Simulation summary

| formula | space group | case | theory | remark | result |
|---|---|---|---|---|---|
| a-In-Zn-O (cation ratio In:Zn = 1:2) | - | In atom (neighbours O at 2.12, 2.14, 2.15, 2.30 and 2.34 Å; nearest metal Zn at 3.18 Å), undefected host, quenched structure no. 7 | r²SCAN ΔSCF | not checked against measurements; a learned potential made the glass | In 3d core-level binding energy shift relative to the In average in the defect-free film 0.54 eV |
| α-quartz SiO2(10-10) with 7.6 vicinal silanols per nm² | - | ordered monolayer of the aminosilane C12H29NSi (O-H* + R-SiMe2(NMe2) → O-SiMe2R* + HNMe2, R = octyl), coverage 2.55 molecules nm⁻², 2 per surface cell | optB88-vdW on rev-vdW-DF2 geometries | this kind of calculation missed its lab check; such changes were mostly too negative | WF shift vs. uncoated substrate (flat-band vacuum-level step) -1.10 eV |
| substitutional Mo on Ti sites at the (113) twin boundary of C54-TiSi₂ | - | solute coverage of one atom per 0.72 nm², a < b < c setting | RPBE | not checked against measurements; the fracture surfaces are metastable | Rice-Wang change in cleavage work per impurity atom (negative when embrittling), impurity at its minimum-energy site on either cleaved surface -0.04 eV |
| gaseous GeMeI | - | name: iodo(methyl)germanium | binary-encounter-Bethe (BEB) theory on G0W0 levels//ωB97X-D3(BJ) | not checked against measurements | total electron-impact ionization cross section Q_ion(10 eV) 0.369 Å²; total electron-impact ionization cross section Q_ion(12 eV) 1.85 Å²; total electron-impact ionization cross section Q_ion(15 eV) 4.05 Å²; total electron-impact ionization cross section Q_ion(20 eV) 7.31 Å²; total electron-impact ionization cross section Q_ion(30 eV) 11.1 Å²; total electron-impact ionization cross section Q_ion(50 eV) 13.1 Å² |
| one Se atom on free-standing graphene with a single C vacancy whose 3 rim atoms are replaced by N | - | - | transition-state theory on rev-vdW-DF2 on r²SCAN+rVV10 geometries | not checked against measurements; bonds of the sheet break open; the atom probably desorbs more easily than it passes; rough, by a factor of ten or more; no tunnelling | base-10 logarithm of the through-sheet barrier-crossing rate in s⁻¹ (from the landing position, 25 °C) -48.2; base-10 logarithm of the through-sheet barrier-crossing rate in s⁻¹ (from the landing position, 400 °C) -14.6 |
| water-induced Si–Ge bond scission in aqueous Si(GeH₃)(OH)₂-GeH₃ (a molecular model of SiGe) | - | no further explicit waters, etchant at 1 mol/L, an alternative to the lowest path found, direct path with no adduct | r²SCAN-D4/SMD//B3LYP-D4 | this method missed its lab check; ωB97M-V's barriers for Ge and SiGe are far above those from measured etch rates | ΔG‡ at 25 °C (maximum rise in G from the reactants or any prior minimum) 124.1 kJ mol⁻¹ |
| amorphous Ga-Zn oxide (Ga:Zn = 1:5) | - | Ga atom (with a share of the trapped electrons; neighbours O at 1.89, 1.90 and 1.90 Å; nearest metal Zn at 2.42 Å; 1.62 Å from the defect) at an O vacancy (charge 0; the missing O was bonded to 1 Ga and 3 Zn; nearest metals Zn at 1.6 Å, Ga at 1.6 Å, Zn at 2.4 Å, Zn at 2.4 Å and Ga at 3.2 Å) | LAK ΔSCF on r²SCAN geometries | not checked against measurements; a learned potential made the glass | Ga 2p core-level binding energy shift relative to the Ga average in the defect-free film -0.33 eV |
| thermal ALD of Ni2Al3 on Al-terminated Ni2Al3(10-11) from Ni(iPr-amd)2, then Al(CH3CH(CH2)CH3)3 | - | doses: 10 Pa for 2 s then 100 Pa for 10 s, with 5 s purges, iPr-amd: N,N'-diisopropylacetamidinate | a mean-field microkinetic model on r²SCAN+rVV10//rev-vdW-DF2 (worse than guessing on published processes) | this model missed its lab check; the precursor already loosens a ligand as it lands; the model has no sink for the precursor's carbon, so any that stays limits growth; saturation is unsure, as dense layers rebuild the surface; the cycles deposit an excess of the co-reactant's metal, with solid AlN favoured; the co-reactant alone keeps depositing its own metal | net GPC (Al, 400 °C) 4600 atoms/nm²; net GPC (Ni, 400 °C) 0.10 atoms/nm² |
| a-In-Ga-O (cation ratio In:Ga = 1:1) | - | O atom (bonded to 2 In and 1 Ga; 3.80 Å from the defect) at an O vacancy (charge 0; the missing O was bonded to 2 In and 2 Ga; nearest metals Ga at 1.3 Å, In at 1.9 Å, In at 2.2 Å, Ga at 2.6 Å and Ga at 3.6 Å) | r²SCAN | such values missed their lab check; a learned potential made the glass | C_Q (e²qQ/h) of ¹⁷O 3.42 MHz; asymmetry ηQ of the quadrupole coupling tensor 0.79 |
| Si₀.₅Ge₀.₅(100)-(2×1) with one H per dimer atom | - | etch step F2(g) → F (on a further Si) + F (on its neighbour Si), with the surface's Si-Si and Ge-Si parted (the first reaction of F2 near the Ge-Si back bond of (*Si)2(*SiH)GeH), near the site: one Si atom starts bonded to Si at 2.36, Si at 2.36, Si at 2.39, Ge at 2.41 Å, 1.22 nm² cell | HSE06-D3(BJ)//r²SCAN+rVV10 | not checked against measurements; one random arrangement of the alloy | reaction energy relative to the separated reactants -5.10 eV |
| reaction Hf(N(CH3)2)4(g) + 9/2 (CH3)3CNH2(g) → HfN(s) + CH3C(CH2)CH3(g) + 4 CH3NCH2(g) + 7/2 HCN(g) + 21/2 CH4(g) | - | - | RPBE//rev-vdW-DF2 | this method missed its lab check, putting depositions too far uphill | ZPE-uncorrected reaction energy (electronic energies only) 3.54 eV; ΔG_rxn (200 °C, each gas at 1 bar) -7.33 eV; ΔG_rxn (300 °C, each gas at 1 bar) -9.29 eV; ΔG_rxn (400 °C, each gas at 1 bar) -11.22 eV |
| hydroxyl-terminated wurtzite ZnO(0001) with bridging OH at a surface density of 5.6 nm⁻² | - | O atom (in C4H9O; bonded to C, and to 2 Zn of the surface) of the adsorbed product of the step OH* + tBuOH → OtBu* + H2O, surface concentration Γ = 0.92 nm⁻² | r²SCAN ΔSCF on r²SCAN+rVV10 geometries | not checked against measurements; the slab has an unscreened polarization field; the product may have lower forms | core-level O 1s binding-energy shift (relative to O bonded to H and C in gaseous tBuOH) -4.30 eV; initial-state part of the O 1s shift (relative to O bonded to H and C in gaseous tBuOH) -1.54 eV; final-state (screening) part of the O 1s shift (relative to O bonded to H and C in gaseous tBuOH) -2.76 eV |
| MgAl₂O₄ spinel | - | Pd on the Al site | DD-RSH-CAM | - | distance between Pd and its nearest neighbor O in the +1 charge state 1.96 angstrom; distance of the Pd atom from the lattice site, charge +1 0.00 angstrom; distance between Pd and its nearest neighbor O in the 0 charge state 2.00 angstrom; distance of the Pd atom from the lattice site, charge 0 0.00 angstrom; distance between Pd and its nearest neighbor O in the -1 charge state 2.16 angstrom; distance of the Pd atom from the lattice site, charge -1 0.00 angstrom |
| a-In–Ga–Zn–O with cation ratio In:Ga:Zn = 3:2:1 | - | O atom (neighbours Ga at 1.86 Å (which has 4 O), Ga at 1.98 Å (5 O), In at 2.18 Å (6 O), In at 2.26 Å (5 O); 3.97 Å from the defect) at an O vacancy (charge 0; the missing O was bonded to 2 In and 1 Ga; nearest metals In at 1.7 Å, In at 1.9 Å, Ga at 2.6 Å, Ga at 3.1 Å and Ga at 3.4 Å) | r²SCAN ΔSCF | not checked against measurements; a learned potential made the glass | O 1s core-level binding energy shift relative to the O average in the defect-free film 0.07 eV |
| amorphous Ga-Zn oxide (Ga:Zn = 5:1) | - | O atom (bonded to 3 Ga; to 3 Ga and 1 Zn without the defect; 3.18 Å from the defect) at interstitial H (charge -1; as a hydroxyl; nearest metals Ga at 2.4 Å, Ga at 2.5 Å, Ga at 2.6 Å, Ga at 3.1 Å and Ga at 3.2 Å) | r²SCAN | such values missed their lab check; a learned potential made the glass; metals trap two of the electrons; includes a lasting rearrangement of the glass | C_Q (e²qQ/h) of ¹⁷O 4.50 MHz; asymmetry ηQ of the quadrupole coupling tensor 0.76 |
| pseudomorphic Si0.5Ge0.5 on Si(001) | - | Si atom (bonded to 2 Si at 2.36 Å and 1 Ge at 2.48 Å; 2.1 Å from the defect's centre; 6.0 Å into the Si0.5Ge0.5 from the interface) at a Ge vacancy (charge -2; 4.9 Å into the Si0.5Ge0.5 from the interface) in a stack | r²SCAN ΔSCF on HSE06 geometries | atoms' shifts narrowly missed their lab check; one small model of the interface; the frozen core made Si's shifts 12% too large in test molecules | XPS binding-energy shift of Si 2p from the same atom's defect-free value -0.82 eV |
| 4H-SiC | P63mc | Be on Si's site next to P on Si's site, 4H polytype, charge 0, C1 symmetry, local vibrational mode: the 2nd highest of 3, mainly a stretch of C-Be, in a phonon gap | r²SCAN | - | squared amplitude of the normalized mass-weighted eigenvector on a C atom 1.84 Å from the defect Be 0.51; fractional contribution of the defect's beryllium atom to the kinetic energy of the mode 0.11; squared amplitude of the normalized mass-weighted eigenvector on a C atom 1.78 Å from the defect P 0.05; squared amplitude of the normalized mass-weighted eigenvector on a C atom 1.83 Å from the defect P 0.02; squared amplitude of the normalized mass-weighted eigenvector on a C atom 1.81 Å from the defect Be 0.02 |
| the aqueous cleavage of the Ge-N bond of GeF3-NHGe(OH)3 (a cluster model of the oxidised surface of a nitride of Ge) by HF with H3O⁺ | - | 3 further explicit waters, etchant at 1 mol/L, its parts already together, associative path | ωB97M-V/SMD//B3LYP-D4 | this method missed its lab check | electronic energy ΔE of the prereaction complex referenced to the free reactants -47.2 kJ mol⁻¹; ΔE‡_el (separated reactants → TS1, Ge-O bond formation) -37.1 kJ mol⁻¹; electronic energy of INT1 (adduct) relative to the isolated reactants -76.2 kJ mol⁻¹; Eel(TS2, 3 H transfers) − Eel(separated reactants) -58.6 kJ mol⁻¹; electronic energy ΔE of intermediate 2 (adduct) referenced to the free reactants -100.8 kJ mol⁻¹; electronic energy of the third transition state relative to the separated reactants (Ge-F forms and 2 H transfers) -87.9 kJ/mol |
| monoclinic HfO2 | P21/c | Si on Hf's site next to W on Hf's site, charge 0, spin 1, about C1 symmetry, nucleus: W with 7 O at 2.03 to 2.36 Å, part of the defect and with the most spin | PBEsol on HSE06 geometries | transition-metal guests' couplings missed their lab check; the orbital term is left out, and may be large; the isotropic part lacks core polarization | axial part b of the tungsten-183 hyperfine interaction (A∥ = a_iso + 2b) 13.1 MHz |
| second transition state in the aqueous cleavage of the Si-N bond of Si(OSi(OH)3)(OH)2-NHSiH3 (a cluster model of nitride with silica on it) by HO2⁻ (keeping its O-O bond) | - | 3 further explicit waters, etchant at 1 mol/L, associative path; at this point: H transfer | B3LYP-D4/C-PCM | - | r(Si–N_leaving) 1.891 angstrom; imaginary frequency (absolute value) 935 cm^-1 |
| Ir(111)-(2×2)-O (θ = 1/4, fcc sites) | - | C atom (bonded to 3 H and Si; one of 2 alike) of intact adsorbed SiMe2Cl2, surface concentration Γ = 0.98 nm⁻² | r²SCAN on r²SCAN+rVV10 geometries | at best metastable, as a reacted form is lower | Bader charge on C in the ground state -0.78 e; q_Bader(C) with the core hole (hole charge included) -1.45 e; extra electrons in the adsorbate's Bader volumes with the core hole relative to the ground state (overestimate of charge transfer) 0.25 |
| AlI₃* dissociation to AlI₂* and I* on the Al/Rh-terminated RhAl(110) surface at a preadsorbed PF₃ coverage of 3.0 nm⁻² | - | 1.01 nm² of surface per periodic cell | RPBE//rev-vdW-DF2 | a bond is so stretched that an adsorbate may be little more than its pieces; an adsorbed state may be short-lived; it may split as it lands; the layer rearranges into a higher form than its reference, and a lower one may exist; no saddle, as the path falls straight to the products | proposed-path barrier height above the adsorbed initial state 0.17 eV |
| adsorbed SiHCl₃ on tetragonal MoSi₂(112) (Si termination, 6.5 Br/nm² preadsorbed) | - | 1.24 nm² of surface per periodic cell | r²SCAN+rVV10//rev-vdW-DF2 | the same calculation in rev-vdW-DF2 missed its lab check on clean surfaces; the surface itself rearranges; the layer rearranges into a lower form than its reference | adsorption energy ΔE_ads (exothermic negative) -0.33 eV; change in E_ads with respect to the pristine surface (positive = less strongly bound) 0.08 eV |
| AlI* dissociation to Al* + I* on P-precovered (5.5 nm⁻²) Al/Co-terminated CoAl(110) | - | 0.91 nm² of surface per periodic cell | RPBE//rev-vdW-DF2 | this method puts whole depositions too far uphill; the program warned about an electronic state | reaction energy at infinite separation of the adsorbed species 1.19 eV |